Calculated properties

Task: estimate the PBEsol on r2SCAN geometries result for a Cr-on-Ni substitution in cubic NiAl (Pm3̄m).
Answer: local magnetic moment on Cr 2.20 μB

Task: estimate the HSE result for a Si dangling bond backed by two C and one O near the interface of SiO₂ on the (001) face of 3C-SiC (0.7 Å into the 3C-SiC from interface 1) (remark: one site in one model; this method failed its lab check).
Answer: transition level above valence band of 3C-SiC (+1/0) 1.45 eV

Q: What does harmonic transition-state theory on r2SCAN+rVV10//rev-vdW-DF2 give for the elementary step CH₃CH(CH₃)OH* → CH₃C(CH₃)OH* + H* over Mo(110) in the presence of 1.7 adsorbed PhEt molecules per nm² (1.75 nm² cell, PhEt: ethylbenzene) (remark: the same calculation in rev-vdW-DF2 missed its lab check on clean surfaces' barriers; the search may have missed a lower arrangement of the layer; may be too fast, as any rise to the separated fragments isn't counted)?
A: The log10 kf(200 °C) in s⁻¹ is 3.5, the log10 kf(300 °C) in s⁻¹ is 5.1 and the log10 kf(400 °C) in s⁻¹ is 6.3.

Task: estimate the RPBE on r2SCAN geometries result for dissolved Rh in ZrB2 (P6/mmm) (rich limits set by the pure elements or spontaneous vacancies, ignoring other compounds) (remark: the same calculation in r2SCAN missed its lab check; may not be converged with the cell's size; this route is in doubt).
Answer: equilibrium activation energy for diffusion by the Zr vacancy mechanism, relative to its most stable site (Zr-rich limit) 11.00 eV and equilibrium activation energy for diffusion by the Zr vacancy mechanism, relative to its most stable site (B-rich limit) 6.14 eV

Q: What does LC-ωPBE-D3(BJ)/SMD//B3LYP-D4 with no outer waters give for the aqueous equilibrium [CrO2(OH)2] + C6H8O7 ⇌ [CrO2(C6H7O7)(OH)] + H2O (ligand, in any protonation state: citrate) (remark: not checked against measurements, and ωB97M-V/SMD's mean absolute error on binding constants is 9.3 log units)?
A: The log K at 25 °C is -2.5.

Task: estimate the ωB97X-D3(BJ) result for the transition state of the gas-phase ligand exchange Cu(iPr-amd) + SiH(CH3)3 → CuH + Si(CH3)3(N(C(CH3)(NCH(CH3)2))(CH(CH3)2)) (singlet path; iPr-amd: N,N'-diisopropylacetamidinate).
Answer: r_Cu–N (breaking bond) 1.90 Å, MBO of the breaking Cu–N bond 0.57, r_Si–H (breaking bond) 1.84 Å, MBO of the breaking Si–H bond 0.36, incipient Cu–H bond distance 1.55 Å and forming-bond Cu-H Mayer BO 0.55

Task: estimate the HSE result for Hf on Al's site next to interstitial O in alpha-Al2O3 (R-3c) (charge +2, spin 1/2, about C1 symmetry, nucleus: Hf with 7 O at 1.98 to 2.45 Å, part of the defect, 2.45 Å from the atom with the most spin) (remark: the isotropic part lacks core polarization).
Answer: ¹⁷⁷Hf isotropic hyperfine parameter a_iso -3.58 MHz and ¹⁷⁷Hf dipolar HFC A_dip (A∥ = A_iso + 2A_dip) -0.29 MHz

Q: What does rev-vdW-DF2//r2SCAN+rVV10 give for the reaction ZrH2* + 2 F* → ZrH2F2(g) at the added Zr atom (originally bonded to 6 F) on β-ZrF₄(100) carrying one extra ZrF₄ formula unit (1.54 nm² cell) (remark: not checked against measurements)?
A: The desorption energy of the volatile etch product is 1.89 eV.